{"formula": "W2PtNi", "sg": "Pmmm", "case": "+1% biaxial strain in the (001) plane", "xc": "PET-OMat-S (machine-learned potential)", "remark": "without LO-TO splitting", "highest zone-center phonon frequency [cm-1]": 218}